Simulation summary

## Y2Au3Al4Sn in C222, Zn substituting for Al (site 1 of 3), 1 in 12
PBEsol results
remark: doubtful: it relaxed to a cell whose proportions differ from the given one's by over 8%
ΔE$_{sub}$: 0.67 eV

## RbC2N2I3 in Pmmn, neutral N vacancy, 32-atom cell
HSE06 results
calculated energy gap between occupied and unoccupied states: 1.686 eV
net spin magnetic moment per cell: 1 μB

## Ru$_{2}$CoNi in P$\bar{6}$m2
PET-OMat-S (machine-learned potential) results
bulk modulus K: 233 GPa

## BaPdGeSi₂ in I4mm, point defect Pb_Ge, 1 of 5 replaced
PBEsol results
density of states N(E) averaged over approximately E$_{F}$ ± 0.4 eV: 0.333 states/eV per atom

## wurtzite zinc sulfide, tantalum substitutional on zinc, substituted fraction x = 1/18
HSE06 results
remark: doubtful: it includes the strain energy of another functional's geometry
ΔE$_{sub}$: 3.61 eV

## Mg8Pt2Bi3 in Cmmm, (110) surface, 15.3 Å film
r²SCAN results
density of states N(E) averaged over approximately E$_{F}$ ± 0.2 eV: 0.346 states/eV per atom

## Sr$_{5}$Ca(110) surface in P4/mmm, film 13.1 angstroms in thickness
PBEsol results
workfunction: 2.57 eV

## A15 Nb3Sn in Pm-3n
GAM results
density of states N(E) averaged over approximately E$_{F}$ ± 0.4 eV: 1.172 states/eV per atom

## BaSr$_{2}$Mg$_{2}$In$_{2}$ in R$\bar{3}$m
PBEsol results
heat of formation: -0.28 eV per atom

## CaMgPd2Ga2 in P-3m1
BEEF-vdW results
remark: doubtful
density of states N(E) averaged over approximately E$_{F}$ ± 0.4 eV: 0.440 states/eV per atom

## ScRhCoSi$_{2}$(100) surface in I$\bar{4}$m2, film 3.8 angstroms in thickness
optPBE-vdW results
remark: doubtful: it includes the strain energy of another functional's geometry
γ$_{surf}$: 2.01 J/m^2

## HfNbCSn(11$\bar{2}$0) surface in P$\bar{3}$m1, film 8.2 angstroms in thickness
r²SCAN+SOC results
remark: doubtful: it includes the strain energy of another functional's geometry
γ$_{surf}$: 2.11 J/m^2

## ordered SnSe$_{0.5}$Te$_{0.5}$ in Pmc2$_{1}$
PBEsol results
G$_{Hill}$: 18.96 GPa
Hill Young's modulus E$_{H}$: 47.52 GPa
polycrystalline Poisson's ratio ν (Hill average): 0.253
longitudinal sound velocity v$_{l}$ (polycrystalline): 2.989 km s⁻¹
shear sound speed (polycrystalline): 1.718 km s⁻¹
θ$_{D}$ from the mean sound velocity: 185.5 K

## Sn$_{2}$PtS$_{2}$Se$_{4}$ in Cm
MACE-MPA-0+D3(BJ) (machine-learned potential) results
bulk modulus K: 41 GPa

## ZrMnGe(100) surface in I4/mmm, film 11.3 angstroms in thickness
HSE06 results
calculated energy band gap: 0.00 eV

## PbMn$_{2}$I$_{6}$ in C2/m, neutral iodine-site vacancy (next to 1 Mn and 2 Pb), 36-atom supercell, referenced to the pure elements
BEEF-vdW results
remark: doubtful: it includes the strain energy of another functional's geometry
E$_{form}$: 2.07 eV

## NaLiCuF$_{6}$(11$\bar{2}$0) surface in P312, film 5.0 angstroms in thickness
HSE03 results
remark: doubtful: this k-mesh is coarse for a metal
conduction band minimum below the vacuum level: 6.52 eV

## ordered Sn$_{0.25}$Ge$_{0.75}$ in R$\bar{3}$m
LDA results
density of states N(E) averaged over approximately E$_{F}$ ± 0.4 eV: 0.064 states/eV per atom

## Ca$_{3}$MgIn(001) surface in Cmcm, film 5.4 angstroms in thickness
LDA results
density of states N(E) averaged over approximately E$_{F}$ ± 0.2 eV: 0.795 states/eV per atom

## Fe$_{6}$CoPt$_{2}$Ni(110) surface in P4mm, film 3.8 angstroms in thickness
PBEsol results
density of states N(E) averaged over approximately E$_{F}$ ± 0.2 eV: 0.942 states/eV per atom
near-E$_{F}$ spin polarization: -58.56 %
largest local spin magnetic moment μ$_{spin}$: 3.117 μB

## CaIrP in P213
PET-MAD-S 1.6 (machine-learned potential) results
longitudinal sound velocity v$_{l}$ (polycrystalline): 4.356 km s⁻¹
shear sound speed (polycrystalline): 1.766 km s⁻¹
θ$_{D}$ from the mean sound velocity: 220.6 K

## Li9Mg2CoO3 in P-3m1
AM05+U results
density of states N(E) averaged over approximately E$_{F}$ ± 0.4 eV: 0.484 states/eV per atom
near-E$_{F}$ spin polarization: -41.23 %
largest local spin magnetic moment μ$_{spin}$: 2.143 μB

## Hf5C4N in I4/m, (001) surface, 9.2 Å film
r²SCAN results
density of states N(E) averaged over approximately E$_{F}$ ± 0.2 eV: 0.141 states/eV per atom

## ordered Ga$_{0.5}$Al$_{1.5}$NP in P3m1
HISS results
calculated largest E$_{g}$ near the Fermi energy: 0.464 eV
calculated energy gap between occupied and unoccupied states: 0.464 eV

## Al$_{8}$Si(101) surface in I4/mmm, film 3.6 angstroms in thickness
HSE06 results
calculated energy band gap: 0.00 eV

## Li$_{3}$AlGa$_{2}$O$_{6}$(010) surface in Cm, film 13.8 angstroms in thickness
v2-sregTM results
E$_{vac}$ − E$_{VBM}$: 6.01 eV

## HfTi$_{2}$SiO$_{8}$ in P2/m, neutral oxygen-site vacancy (next to 2 Hf and 1 Ti), 48-atom host supercell
r²SCAN results
net spin magnetic moment per cell: 0.000 μB
largest local spin magnetic moment μ$_{spin}$: 0.267 μB

## Na$_{5}$InS$_{4}$(001) surface in P2$_{1}$/m, film 15.6 angstroms in thickness
r²SCAN+D3(BJ) results
calculated energy band gap: 2.72 eV

## SrPb$_{3}$Ti$_{4}$O$_{12}$ in Amm2, gallium substitutional on lead (site 1 of 3), substituted fraction x = 1/6
HSE06 results
remark: doubtful
calculated largest E$_{g}$ near the Fermi energy: 1.688 eV

## CaMnF$_{6}$ in Fm$\bar{3}$m, gallium substitutional on manganese, substituted fraction x = 1/4
r²SCAN results
remark: doubtful: two programs disagree under PBEsol
⟨d$_{NN}$⟩ (dopant site, 6-fold coordination): 1.882 Å

## Cu$_{2}$ZrTe$_{3}$ in C2/m, bismuth substitutional on tellurium (next to 2 Cu and 2 Zr), substituted fraction x = 1/12
PBEsol results
remark: doubtful: it relaxed to a cell whose proportions differ from the given one's by over 8%
ΔE$_{sub}$: 1.46 eV

## Au2Ag6Sb, (010) film, about 13 Å thick (on the ordered crystal's own axes), with Cd for the outermost Ag
r²SCAN results
workfunction: 4.06 eV